Simulation summary

crystal	space group	theory	electronic density of states near the Fermi level (within about 0.4 eV) [states/eV per atom]
Ca3Ir2B	C2/c	PBEsol	0.451